Compound & Space group & System & Method & Remark & Result \\
\hline
Sr$_2$PtZn & #123 & - & rSCAN & - & density of electronic states g(E) within roughly 0.2 eV on either side of the Fermi level 0.542 states/eV per atom; structural energy difference relative to the R3m form 166.6 meV/atom \\
BaZn3Al4 & P4/mmm & on the lattice of CaZn3Al4 & r2SCAN+SOC & - & density of electronic states g(E) within roughly 0.2 eV on either side of the Fermi level 0.274 states/eV per atom \\
tetragonal MoO$_2$ & - & +1.2% shear strain between [110] and [001] & optB88-vdW & - & density of electronic states g(E) within roughly 0.2 eV on either side of the Fermi level 0.434 states/eV per atom; near-E$_F$ spin polarization 36.97 %; maximum local spin moment 1.796 μ_B \\
V$_2$Pt$_3$Zn & #123 & - & DFT (PBEsol) & - & density of electronic states g(E) within roughly 0.2 eV on either side of the Fermi level 0.589 states/eV per atom; isotropic shear modulus μ (Hill approximation) 120.6 GPa; modulus of elasticity (Hill average) 309.8 GPa; C11 490.0 GPa; C12 85.71 GPa; C13 164.0 GPa \\
RhSn2 & Fm-3m & -1% biaxial strain in the (001) plane & WC & - & density of electronic states g(E) within roughly 0.2 eV on either side of the Fermi level 0.387 states/eV per atom; Fermi velocity averaged over the Fermi surface 8.321 10⁵ m/s; elastic strain energy 1.959 meV/atom; mean in-plane stress σ$_∥$ (positive = tensile) -1.533 GPa \\
IrNiCuAl & #216 & on the lattice of IrPtCuAl & hybrid DFT (HSE06) & - & density of electronic states g(E) within roughly 0.2 eV on either side of the Fermi level 0.323 states/eV per atom; near-E$_F$ spin polarization -23.55 %; maximum local spin moment 0.759 μ_B \\
TiSnSe$_4$ & #12 & - & rVV10 & - & density of electronic states g(E) within roughly 0.2 eV on either side of the Fermi level 0.398 states/eV per atom; isotropic shear modulus μ (Hill approximation) 15.28 GPa; modulus of elasticity (Hill average) 40.33 GPa; isotropic Poisson ratio (VRH) 0.320 \\
Ta$_2$Si & #164 & - & DFT (r2SCAN) & - & density of electronic states g(E) within roughly 0.2 eV on either side of the Fermi level 0.361 states/eV per atom; Fermi velocity averaged over the Fermi surface 5.109 10⁵ m/s \\
WAl & P4/mmm & on the lattice of TiAl & AM05 & - & density of electronic states g(E) within roughly 0.2 eV on either side of the Fermi level 0.790 states/eV per atom; Fermi velocity averaged over the Fermi surface 5.825 10⁵ m/s \\
NbMo2 & Cmcm & at 2 GPa & DFT (PBEsol) & - & density of electronic states g(E) within roughly 0.2 eV on either side of the Fermi level 0.513 states/eV per atom \\
PtTe & R-3m & +1.2% uniaxial strain along [1-100] & LDA (VWN) & - & density of electronic states g(E) within roughly 0.2 eV on either side of the Fermi level 0.471 states/eV per atom; Fermi velocity averaged over the Fermi surface 7.886 10⁵ m/s \\
HfMoVN$_3$ & #44 & - & DFT-LDA & - & density of electronic states g(E) within roughly 0.2 eV on either side of the Fermi level 0.566 states/eV per atom \\
W$_5$Al & #65 & - & hybrid DFT (HSE06) & - & density of electronic states g(E) within roughly 0.2 eV on either side of the Fermi level 0.634 states/eV per atom \\
La$_3$ZnAl$_3$Si$_2$ & #189 & - & DFT (PBEsol) & - & density of electronic states g(E) within roughly 0.2 eV on either side of the Fermi level 0.387 states/eV per atom; isotropic shear modulus μ (Hill approximation) 38.84 GPa; modulus of elasticity (Hill average) 99.54 GPa; C11 103.7 GPa; C12 56.36 GPa; C13 59.36 GPa \\
Ga$_2$Al$_2$N$_3$As & #156 & at 10 GPa & DFT-LDA & - & density of electronic states g(E) within roughly 0.2 eV on either side of the Fermi level 0.207 states/eV per atom \\
TiSi & #123 & - & GAM & doubtful & density of electronic states g(E) within roughly 0.2 eV on either side of the Fermi level 0.505 states/eV per atom \\
hexagonal CoS & - & - & PBEsol+SOC & - & density of electronic states g(E) within roughly 0.2 eV on either side of the Fermi level 0.846 states/eV per atom \\
TlAlNAs & #160 & - & rev-vdW-DF2 & - & density of electronic states g(E) within roughly 0.2 eV on either side of the Fermi level 0.255 states/eV per atom \\
TaAgZn$_2$ & #99 & on the lattice of TaCuZn2 & vdW-DF2 & - & density of electronic states g(E) within roughly 0.2 eV on either side of the Fermi level 0.337 states/eV per atom; Fermi velocity averaged over the Fermi surface 6.642 10⁵ m/s \\
Co$_2$Si & #189 & - & DFT (r2SCAN) & - & density of electronic states g(E) within roughly 0.2 eV on either side of the Fermi level 0.224 states/eV per atom; near-E$_F$ spin polarization -0.31 %; maximum local spin moment 1.405 μ_B \\
Nb2CSb & R-3m & - & WC & - & density of electronic states g(E) within roughly 0.2 eV on either side of the Fermi level 0.708 states/eV per atom; Fermi velocity averaged over the Fermi surface 4.149 10⁵ m/s \\
SrAuSi & #187 & - & rev-vdW-DF2 & - & density of electronic states g(E) within roughly 0.2 eV on either side of the Fermi level 0.538 states/eV per atom; Fermi velocity averaged over the Fermi surface 5.528 10⁵ m/s \\
CaSn2Sb & P4/mmm & -4.5% biaxial strain in the (001) plane, other dimensions held & DFT (PBEsol) & - & density of electronic states g(E) within roughly 0.2 eV on either side of the Fermi level 0.465 states/eV per atom; mean in-plane stress σ$_∥$ (positive = tensile) -7.221 GPa \\
Y2PtPdP2 & P-6m2 & - & LDA (VWN) & - & density of electronic states g(E) within roughly 0.2 eV on either side of the Fermi level 0.394 states/eV per atom \\